| formula | symmetry | functional | result | experimental value |
|---|---|---|---|---|
| (C2H3N3)2(I2) | P-1 | HSE06 | computed minimum direct energy gap 3.44 eV | - |
| tetragonal dirubidium telluride | I41/amd | r²SCAN+rVV10 | computed minimum direct energy gap 1.55 eV | - |
| orthorhombic CsBaBr2Cl | Pnma | PBE | computed minimum direct energy gap 4.58 eV | - |
| LiTlZn2Se4 | I-42m | HSE06 | computed minimum direct energy gap 1.80 eV | - |
| defect chalcopyrite zinc selenogallate | - | r²SCAN | computed minimum direct energy gap 2.04 eV | band gap 2.2 eV (defect chalcopyrite, 298 K, approximate) |
| Cu2CdHfTe4 | P-42m | HSEsol | computed minimum direct energy gap 1.84 eV; mass density 6.34 g/cm³ | - |
| tetragonal cesium potassium nickel fluoride CsKNi2F6 | P4/mmm | r²SCAN | computed minimum direct energy gap 3.17 eV | - |
| rhombohedral TaSCl | R3m | HSE06 | computed minimum direct energy gap 1.32 eV | - |